[B2GP-PLYP-D3(BJ)//ωB97X-D3(BJ)] gaseous Mo(NH2)4, name: tetraamidomolybdenum (remark: not checked against measurements; a ground state's spin is unsure): adiabatic EA = 0.02 eV, VDE (anion) = 0.67 eV
[r2SCAN-D4//ωB97X-D3(BJ)] gaseous SeOF3, name: trifluorooxoselenium (remark: this method's mean absolute error is over its lab check's limit): adiabatic EA = 4.87 eV